cobalt phosphosulfide (No. 31), (010) surface plane, film 13.1 angstroms in thickness / DFT-LDA (remark: doubtful: it includes the strain energy of another functional's geometry) / surface energy per unit area: 1.95 J/m²
Cs2KLi3Se3O12 (No. 44) / HSE06 hybrid DFT / calculated bandgap: 6.05 eV
Li2CaHfF8 (I-4), Se substituting for F (next to 1 Hf and 1 Li), 1 in 32 / r2SCAN+rVV10 / net spin magnetisation per cell: 1 Bohr magnetons / highest spin moment of any atom: 0.541 Bohr magnetons
MgCd3Te4 (No. 215), Cd-site Cu (Cu_Cd), 1 out of 12 / HSE06 hybrid DFT (remark: doubtful) / net spin magnetisation per cell: 1 Bohr magnetons / highest spin moment of any atom: 0.211 Bohr magnetons